1. CuSn, (10-10) thin film, ~11 Å thick, outermost Sn replaced by Pd: PBE (remark: doubtful) electronic density of states near the Fermi level (within about 0.2 eV) 0.382 states/eV per atom
2. gallium(II) selenide (GaSe), two-dimensional (2D) nanosheet, biaxial strain ε∥ = +2%: PW91 CBM depth below vacuum 4.13 eV
3. TiHfGeSi3 (C2, #5), (100) slab, film thickness 8.6 Å: r2SCAN electronic density of states near the Fermi level (within about 0.2 eV) 0.443 states/eV per atom
4. Y2PCl3 (P4/mmm), neutral Y vacancy, 24-atom cell, from the pure elements: r2SCAN energy of formation 5.82 eV